First-principles data

[ωB97M-V/SMD//B3LYP-D4] the aqueous reaction H3PO4 + GeH3(OH) → H2O + P(O)(OH)2(OGeH3), undissociated molecules at 1 mol/L in pure water, no explicit solvent (remark: checked against only a few measurements): ΔG of reaction (25 °C) = -12.5 kJ/mol, Δ_rE (electronic) = -28.0 kJ/mol